First-principles data

Li4BaCa2Si2N6 (No. 12) | r²SCAN | theoretical density: 3.38 g/cc | energy relative to the most stable decomposition products: 119 meV/atom | cohesive energy per atom: 4.36 eV atom⁻¹
Fe11Si5 (No. 221) | r²SCAN | theoretical density: 7.39 g/cc | energy relative to the most stable decomposition products: 64 meV/atom | cohesive energy per atom: 4.83 eV atom⁻¹ | N(E_F): 0.53 per eV per atom
Zr7CuC6 (No. 148) | r²SCAN | theoretical density: 6.65 g/cc | cohesive energy per atom: 7.19 eV atom⁻¹ | N(E_F): 0.24 per eV per atom
NaSnN (No. 186) | r2SCAN+rVV10 | theoretical density: 4.96 g/cc | energy relative to the most stable decomposition products: 18 meV/atom | cohesive energy per atom: 3.33 eV atom⁻¹
KTa12N16 (No. 164) | r²SCAN | theoretical density: 10.20 g/cc | cohesive energy per atom: 6.89 eV atom⁻¹ | N(E_F): 0.363 per eV per atom
Ca26GeS27 (No. 225) | r²SCAN | theoretical density: 2.65 g/cc | energy relative to the most stable decomposition products: 13 meV/atom | cohesive energy per atom: 4.92 eV atom⁻¹
Ac5Sb4F3 (No. 2) | r²SCAN | theoretical density: 7.41 g/cc | energy relative to the most stable decomposition products: 64 meV/atom | cohesive energy per atom: 5.01 eV atom⁻¹
Ag8Cu8Al15SbS32 (No. 81) | r2SCANh | theoretical density: 3.79 g/cc